1. missing O atom near the interface of amorphous Hf0.5Zr0.5O2 with amorphous SiO2, 0.3 Å into the amorphous Hf0.5Zr0.5O2 from interface 1, total charge +2, reaction: H in the O vacancy + H on a nearby anion → the vacancy + H2: r2SCAN meta-GGA (remark: one path at one site in one model; may include a change elsewhere in the stack; more than one step, with one saddle converged; only H's modes are counted; not checked against measurements) ZPE(TS) − ZPE(initial state), H isotope -0.110 eV, zero-point energy of the transition state minus that of the reactant state, with deuterium -0.077 eV, ΔE_ZPE,rev (H) 0.031 eV, ΔE_ZPE,rev (D) 0.022 eV, zero-point energy contribution to ΔE of reaction, with hydrogen -0.141 eV, ZPE correction to ΔE_rxn with D in place of H -0.099 eV
2. an O vacancy near the interface of SiO2 on Si0.5Ge0.5(001) strained to Si, 5.7 Å into the amorphous SiO2 from interface 1, total charge 0, reaction: Si-Si + H2 → Si-H + H-Si: r2SCAN meta-GGA (remark: one path at one site in one model; the reactants have a lower arrangement; only H's modes are counted; not checked against measurements) ZPE(TS) − ZPE(initial state), H isotope -0.034 eV, zero-point energy of the transition state minus that of the reactant state, with deuterium -0.024 eV, ΔE_ZPE,rev (H) -0.103 eV, ΔE_ZPE,rev (D) -0.073 eV, zero-point energy contribution to ΔE of reaction, with hydrogen 0.069 eV, ZPE correction to ΔE_rxn with D in place of H 0.049 eV
3. O3≡Si• dangling bond near the SiO2/Si0.75Ge0.25(110) interface, with the Si0.75Ge0.25 pseudomorphically strained to Si, 4.3 Å into the amorphous SiO2 from interface 2, total charge 0, reaction: Si• + H2S → Si-SH + H: r2SCAN meta-GGA (remark: one path at one site in one model; the bonds that change differ from those named; an end point may not be fully relaxed; may include a change elsewhere in the stack; only one step of a longer route, starting from an intermediate; the reactants have a lower arrangement; only H's modes are counted, with one too many at the saddle; not checked against measurements) ZPE(TS) − ZPE(initial state), H isotope -0.112 eV, zero-point energy of the transition state minus that of the reactant state, with deuterium -0.080 eV, ΔE_ZPE,rev (H) 0.095 eV, ΔE_ZPE,rev (D) 0.068 eV, zero-point energy contribution to ΔE of reaction, with hydrogen -0.208 eV, ZPE correction to ΔE_rxn with D in place of H -0.147 eV
4. a regular Si-O bond near the interface of monoclinic HfO2(001) on amorphous SiO2, 0.6 Å into the amorphous SiO2 from interface 1, total charge 0, reaction: Si-O + NH3 → Si-NH2 + H-O: r2SCAN meta-GGA (remark: one path at one site in one model; the bonds that change differ from those named; more than one step, with one saddle converged; only H's modes are counted, with one too many at the saddle; not checked against measurements) ZPE(TS) − ZPE(initial state), H isotope -0.104 eV, zero-point energy of the transition state minus that of the reactant state, with deuterium -0.074 eV, ΔE_ZPE,rev (H) -0.066 eV, ΔE_ZPE,rev (D) -0.046 eV, zero-point energy contribution to ΔE of reaction, with hydrogen -0.038 eV, ZPE correction to ΔE_rxn with D in place of H -0.027 eV